First-principles data

| Formula | Case | Theory | Remark | Result |
|---|---|---|---|---|
| Al vacancy in the near-interface region of SiO2 on polar-face Al0.25Ga0.75N | 0.6 Å into the Al0.25Ga0.75N from interface 1, the metal face, (0001), of Al0.25Ga0.75N against SiO2, at a site bonded to 3 N + 1 O | TASK | one site in one model; the same calculation in HSE06 missed its lab check | Hubbard U of the defect level, U_eff, with q = -2 as the middle charge state 0.83 eV |
| N on O's site near the interface of SiO2 on the polar faces of GaN | 0.7 Å into the amorphous SiO2 from interface 1, the Ga face, (0001), of GaN against SiO2, at a site bonded to 2 Ga + 1 Si | r²SCAN | one site in one model; the same calculation in HSE06 missed its lab check | Hubbard U of the defect level, U_eff, with q = 0 as the middle charge state 1.32 eV |
| a Ga vacancy near the interface of Si3N4 on the polar faces of Al0.25Ga0.75N | 3.9 Å into the Al0.25Ga0.75N from interface 2, the N face, (000-1), of Al0.25Ga0.75N against Si3N4, at a site bonded to 4 N | HISS | one site in one model; the defect moves or rebonds away from this site; the same calculation in HSE06 missed its lab check | Hubbard U of the defect level, U_eff, with q = +3 as the middle charge state 0.86 eV; Hubbard U of the defect level, U_eff, with q = +2 as the middle charge state -0.83 eV; Hubbard U of the defect level, U_eff, with q = +1 as the middle charge state 0.82 eV |
| V_Ga near the interface of Al2O3 with the As-terminated (001) face of In0.5Ga0.5As | d = 2.4 Å from interface 2 into In0.5Ga0.5As, bottom As-terminated (001) face of In0.5Ga0.5As facing Al2O3, 4-fold As coordination | HISS | one site in one model; the defect moves or rebonds away from this site; not converged with the cell's size; the same calculation in HSE06 missed its lab check | Hubbard U of the defect level, U_eff, with q = +2 as the middle charge state -1.19 eV; Hubbard U of the defect level, U_eff, with q = +1 as the middle charge state 1.76 eV; Hubbard U of the defect level, U_eff, with q = 0 as the middle charge state -0.55 eV; Hubbard U of the defect level, U_eff, with q = -1 as the middle charge state 0.73 eV; Hubbard U of the defect level, U_eff, with q = -2 as the middle charge state -0.50 eV |
| W on Hf's site near the interface of amorphous HfO2 on monolayer WSe2 | 1.8 Å into the amorphous HfO2 from interface 1, at a site bonded to 5 O | TASK | one site in one model; includes a wider rearrangement of the stack; the same calculation in HSE06 missed its lab check | Hubbard U of the defect level, U_eff, with q = +1 as the middle charge state 0.98 eV |
| O interstitial near the amorphous HfO2/amorphous InGaZnO4 interface | depth 0.0 Å in amorphous HfO2 measured from interface 1, 2 O bonds in the +2 charge state, 1 Ga + 1 Hf + 1 Zn bonds in the -2 charge state | HISS | one site in one model; includes a wider rearrangement of the stack; the defect moves or rebonds away from this site; the same calculation in HSE06 missed its lab check | Hubbard U of the defect level, U_eff, with q = 0 as the middle charge state 2.36 eV |
| missing Si atom near the SiO2/4H-SiC(1-100) interface | 4H-SiC, 1.1 Å in from interface 2, bonding 3 C + 1 O | TASK | one site in one model; includes a wider rearrangement of the stack; its rebonding leaves an atom further out short of a bond; not converged with the cell's size; a broken-symmetry spin state; the same calculation in HSE06 missed its lab check | Hubbard U of the defect level, U_eff, with q = -2 as the middle charge state 0.59 eV; Hubbard U of the defect level, U_eff, with q = -3 as the middle charge state 1.09 eV |
| O interstitial near the amorphous La2O3/amorphous SiO2 interface | located 4.8 Å inside the amorphous SiO2 layer from interface 2, coordinated by 1 O + 1 Si at charge 0 and by 2 Si at charge -2 | r²SCAN | one site in one model; includes a wider rearrangement of the stack; the defect moves or rebonds away from this site; not converged with the cell's size; its depth differs with its charge; the same calculation in HSE06 missed its lab check | Hubbard U of the defect level, U_eff, with q = -1 as the middle charge state -1.95 eV |
| a Si vacancy near the interface of HfO2 on Si(001) | 4.6 Å into the Si from interface 2, the lower (001) face of Si against HfO2, at a site bonded to 4 Si | HSE | one site in one model; this method missed its lab check | Hubbard U of the defect level, U_eff, with q = +1 as the middle charge state 0.00 eV |
| Mo vacancy near the amorphous SiO2/monolayer MoS2 interface | in monolayer MoS2, 3.1 Å from interface 1, coordinated by 6 S | r²SCAN+rVV10 | one site in one model; includes a wider rearrangement of the stack; the carrier is trapped on other atoms nearby; not converged with the cell's size; a broken-symmetry spin state; the same calculation in HSE06 missed its lab check | Hubbard U of the defect level, U_eff, with q = -2 as the middle charge state 0.76 eV |
| O interstitial near the amorphous Al2O3/amorphous In3GaZn2O8 interface | 1.3 Å deep in the amorphous Al2O3 measured from interface #1, number of bonds: 2 to O for charge +2 e, 3 to Al for charge -2 e | r²SCAN | one site in one model; includes a wider rearrangement of the stack; the defect moves or rebonds away from this site; not converged with the cell's size; its depth differs with its charge; the same calculation in HSE06 missed its lab check | Hubbard U of the defect level, U_eff, with q = 0 as the middle charge state 0.56 eV; Hubbard U of the defect level, U_eff, with q = -1 as the middle charge state -0.34 eV |
| O interstitial in amorphous Ga-Zn-O (Ga:Zn = 5:1) | at a site where it relaxes in charge state 0 to a peroxide ion, with O–Ga bonds of 1.94 and 2.03 Å on one O and 1.91 and 2.08 Å on the other | DD-PBE0 | a learned potential made the glass; not checked against measurements, and a related check on crystals missed; a single hole may be bound too weakly; one site in one model; a lower form of another sort isn't counted | correlation energy U -1.13 eV |
| N_O defect near the Al2SiO5-on-GaN(0001) interface | a-Al2SiO5 on Ga-face GaN(0001), interface 1, 0.8 Å into the a-Al2SiO5, 2 Al + 1 Ga neighbours | TASK | one site in one model; not converged with the cell's size; the same calculation in HSE06 missed its lab check | Hubbard U of the defect level, U_eff, with q = +2 as the middle charge state 1.77 eV; Hubbard U of the defect level, U_eff, with q = +1 as the middle charge state -0.96 eV; Hubbard U of the defect level, U_eff, with q = 0 as the middle charge state 1.55 eV |
| N on O's site near the interface of amorphous Al2O3 on amorphous InGa3Zn2O8 | 1.8 Å into the amorphous Al2O3 from interface 1, at a site bonded to 2 Al + 1 Ga | HSE | one site in one model; includes a wider rearrangement of the stack; this method missed its lab check | Hubbard U of the defect level, U_eff, with q = +1 as the middle charge state 0.09 eV |
| Ge_Hf defect near the interface between amorphous HfO2 and the amorphous SiO2 beneath it | at a depth of 0.1 Å in amorphous HfO2 from interface 2, 7-fold coordinated by O | r²SCAN | one site in one model; not converged with the cell's size; the same calculation in HSE06 missed its lab check | Hubbard U of the defect level, U_eff, with q = 0 as the middle charge state 3.45 eV |
| O vacancy near the interfaces of ZrO2 over SiO2 on Si(001) | interface 3 (2nd SiO2/ZrO2) + 3.7 Å into a-ZrO2, site with 3 bonded Zr | HISS | one site in one model; a lower structure may be missing; the same calculation in HSE06 missed its lab check | Hubbard U of the defect level, U_eff, with q = +1 as the middle charge state 0.05 eV |
| interstitial oxygen near the interface between amorphous HfO2 and monolayer WS2 | 0.1 Å into the monolayer WS2 from interface 1, bonded to 1 S at charge 0, bonded to 1 H + 1 Hf at charge -2 | HSE06+D3(BJ) | one site in one model; the defect moves or rebonds away from this site; its depth differs with its charge; this method missed its lab check | Hubbard U of the defect level, U_eff, with q = -1 as the middle charge state -1.94 eV |
| interstitial H near the interface of Al2O3 on Ge(001) | 7.0 Å into the Ge from interface 2, the lower (001) face of Ge against Al2O3, bonded to 2 Ge at charge +1, bonded to 1 Ge at charge -1 | r²SCAN | one site in one model; the same calculation in HSE06 missed its lab check | Hubbard U of the defect level, U_eff, with q = 0 as the middle charge state -0.33 eV |
| interstitial Fe near the Si(001)/Si4O5N2 interface | 0.2 Å into the Si from interface 2, bonded to 1 N + 4 Si at charge +2, bonded to 1 N + 5 Si at charge -1 | HISS | one site in one model; includes a wider rearrangement of the stack; not converged with the cell's size | Hubbard U of the defect level, U_eff, with q = +1 as the middle charge state 2.64 eV; Hubbard U of the defect level, U_eff, with q = 0 as the middle charge state 0.91 eV |
| V_Si defect in the near-interface region of SiO2-on-Si0.75Ge0.25(110) with Si0.75Ge0.25 pseudomorphically strained to Si | 2.6 Å deep in Si0.75Ge0.25 from interface 2, site coordinated by 2 Ge and 2 Si | r²SCAN | one site in one model; includes a wider rearrangement of the stack; the same calculation in HSE06 missed its lab check | Hubbard U of the defect level, U_eff, with q = 0 as the middle charge state 0.74 eV; Hubbard U of the defect level, U_eff, with q = -1 as the middle charge state 0.37 eV |
| interstitial H near the amorphous SiO2/β-Ga2O3(-201) interface | 5.9 Å deep in the amorphous SiO2 measured from interface #2, number of bonds: 1 to O for charge +1 e, 1 to Si for charge -1 e | TASK | one site in one model; includes a wider rearrangement of the stack; not converged with the cell's size; its depth differs with its charge; the same calculation in HSE06 missed its lab check | Hubbard U of the defect level, U_eff, with q = 0 as the middle charge state -3.02 eV |
| near-interfacial As vacancy in the HfO2/GaAs(001) heterostructure (Ga-terminated substrate) | IF 1, upper cation-terminated (001) GaAs face against HfO2, depth 1.8 Å in GaAs, NN: 4 Ga | TASK | one site in one model; includes a wider rearrangement of the stack; not converged with the cell's size; the same calculation in HSE06 missed its lab check | Hubbard U of the defect level, U_eff, with q = -1 as the middle charge state 0.91 eV |
| interstitial O near the Si(001)/HfSiO4 interface | depth 0.5 Å into Si measured from interface 2, the lower Si(001) face facing HfSiO4, 3 Si bonding partners at charge +2, 2 Si at charge -2 | TASK | one site in one model; its rebonding leaves an atom further out short of a bond; the same calculation in HSE06 missed its lab check | Hubbard U of the defect level, U_eff, with q = -1 as the middle charge state -3.04 eV |
| interstitial H near the Ge(110)/GeO2 interface | amorphous GeO2 layer, 0.9 Å away from interface 2, bonded to 1 oxygen atom(s) when the charge is +1 and 1 when it is -1 | HSE | one site in one model; includes a wider rearrangement of the stack; the H stays a proton, with its electrons on the stack's own atoms; this method missed its lab check | Hubbard U of the defect level, U_eff, with q = 0 as the middle charge state -0.41 eV |